Ag in Fm-3m, Au on Ag's site
functional: DFT-PBEsol
remark: this method missed its lab check
change in formation energy at a hydrostatic volume change of -1.5%: 3 meV
change in formation energy at a hydrostatic volume change of +1.5%: -2 meV
change in formation energy at -2% biaxial strain in the (111) plane: 8 meV
change in formation energy at +2% biaxial strain in the (111) plane: -1 meV
change in formation energy at -1% strain under uniaxial stress along [100]: 0 meV
change in formation energy at +1% strain under uniaxial stress along [100]: 0 meV

gaseous CBr3, name: tribromomethyl radical
functional: ωB97X-D3(BJ)
zero-point energy: 0.158 eV

quartz (SiO2) in P3221, no. 154, P on the Si site paired with a missing O atom, defect charge -1, C1 point symmetry
functional: RPBE at r2SCAN's lattice
mean distance from P to 2 O neighbours (for the defect's P): 1.691 Å

Ta in Im-3m, (7 7 -2) surface, unreconstructed, vicinal to (110)
functional: RPBE on rescaled PBEsol geometries
remark: not checked against measurements
work function: 4.20 eV

H-passivated Si(110) (one H per top Si atom) in which 2.4 H/nm² have been swapped for F, 1.25 nm² supercell
functional: HSE06//r2SCAN+rVV10
remark: r2SCAN+rVV10 missed its lab check on level shifts
shift of the vacuum level from the unmodified surface (against the potential deep in the slab): 0.45 eV

CoSi in P213, no. 198, freestanding (100) thin film (t = 1.1 nm), 20 atomic layers, Co/Si termination on both surfaces, each cut 0.87 Å above the next Co/Si layer, ordered F adlayer on the top surface at 5.2 atoms/nm², T = 300 K, transport along the higher-conductance in-plane <100> direction
functional: PBEsol + non-self-consistent spin-orbit coupling on rescaled r2SCAN geometries
remark: not checked against measurements; functionals differ widely on its moments
ballistic conductance per width: 3.40 G₀/nm
ballistic conductance per cross-sectional area: 0.240 ×10¹⁵ S/m²
ratio to the bulk's ballistic conductance per area: 3.23
ratio to the bulk's conductivity (at the same constant relaxation time): 2.12
ratio to the clean film's ballistic conductance (along the same crystal direction): 0.681

TiHF3 adspecies on the Al termination of Al3Ti(110)
functional: rev-vdW-DF2
net Bader charge on the adsorbate: -1.99 e
work function change on adsorption (one adsorbate per 1.4 nm²): 0.15 eV
highest harmonic wavenumber of the adsorbate: 1262 cm-1

reaction Ru(chd)(CO)3* + O* → Ru(cyclo[CH2CHCHCHCHCH])(CO)3* + OH* on Ru(0001), chd: 1,3-cyclohexadiene
functional: optB88-vdW//rev-vdW-DF2
remark: this method puts whole depositions too far uphill
reaction energy (each species adsorbed separately): 0.43 eV